First-principles data

Within r2SCAN, CsNH2SO3 (space group Pnma) (remark: has imaginary modes; without LO-TO splitting) is found to have a highest-frequency Γ mode without LO–TO splitting of 3491 cm^-1. Within r²SCAN + SOC, n-type carriers in rock-salt KF is found to have a Seebeck coefficient S at room temperature and doping concentration 1e+18 cm⁻³ of -416 μV K⁻¹, a Seebeck coefficient S at room temperature and doping concentration 1e+19 cm⁻³ of -224 μV K⁻¹ and a Seebeck coefficient S at room temperature and doping concentration 1e+20 cm⁻³ of -74 μV K⁻¹.